First-principles data

## silanol-terminated SiO2(101) in the α-cristobalite structure, αOH = 4.9 OH/nm² (single silanols only), reaction O-H* + FeCp2 → O-Fe(C5H5)* + CpH (first ligand exchange), lateral cell area of 1.63 nm²
transition-state theory on r²SCAN+rVV10 results
remark: this method missed its lab check on barriers; a higher saddle may lie on the way; a spin crossing wasn't calculated; a structure isn't fully relaxed; its electronic state is in doubt; the path was followed in a higher electronic state
log10 of the rate constant in s⁻¹ from the adsorbed state at 100 °C: -14.4
log10 of the rate constant in s⁻¹ from the adsorbed state at 200 °C: -8.6
log10 of the rate constant in s⁻¹ from the adsorbed state at 300 °C: -4.7
log10 of the rate constant in s⁻¹ from the adsorbed state at 400 °C: -2.0